Computed values

Task: estimate the r²SCAN result for AlGe₅ [Imm2, #44].
Answer: calculated bandgap energy 0.00 eV

Task: estimate the r2SCAN+rVV10 result for ErOHSe [Pnma, #62].
Answer: formation enthalpy -2.23 eV atom⁻¹

Q: What does r²SCAN give for Fe₄Tm₃Ge₄ [Immm, #71]?
A: The crystallographic density Dx is 9.02 g/cc, the energy relative to competing phases is 26 meV/atom and the Fermi-level density of states is 0.55 per eV per atom.

Task: estimate the r²SCAN result for Ti₆CN₂ [P4₂/mnm, #136].
Answer: cell volume per atom 12.5 Å3/atom

Task: estimate the r²SCAN result for Fe5CoGa2 [Pn-3m].
Answer: max. atomic moment 2.76 Bohr magnetons, saturation magnetization 1.73 T, absolute value of the spin polarization at EF 68 % and energy of the lowest non-ferromagnetic order relative to the ferromagnetic state 78 meV per magnetic atom

Task: estimate the r²SCAN result for HfO₂ [P-3m1, #164] (spin polarization neglected).
Answer: calculated lowest direct bandgap 5.50 eV
Experiment gives HfO2 (phase not stated) a smallest direct gap of 5.9 eV.

Task: estimate the r²SCAN result for Ni₃Mn₄As₄ [P-43m, #215].
Answer: total magnetic moment per atom 1.47 μB/atom

Task: estimate the r2SCAN+U result for BaNiInO4 [P3].
Answer: crystallographic density Dx 6.86 g/cc, energy relative to competing phases 90 meV/atom and Fermi-level density of states 0.12 per eV per atom

Task: estimate the PBEsol+DMFT at 600 K with J = 0.2 eV and a fixed double counting result for Li5Ni4N4 [P-6m2] (j: 0.2, double counting: fixed, bands: pbesol, kelvin: 600).
Answer: minimum of the magnetic-ion character at the VBM and at the CBM (DMFT, 0 if gapless or if the gap is set by a wide band) 0.00 %

Q: What does derived from DFT (r2SCAN) give for Ti₂NaGe₂NOF₁₈ [P2₁, #4] (start: r²SCAN)?
A: The band gap of the r2SCAN starting point for G0W0 is 3.87 eV.

Task: estimate the r²SCAN result for GeV₂O₅ [C2/c, #15].
Answer: max. atomic moment 1.47 Bohr magnetons, saturation magnetization 0.58 T and energy of the lowest non-ferromagnetic order relative to the ferromagnetic state 2 meV per magnetic atom

Q: What does r²SCAN give for Al₃Er₂N₅ [Pmn2₁, #31]?
A: The formation enthalpy is -1.63 eV atom⁻¹.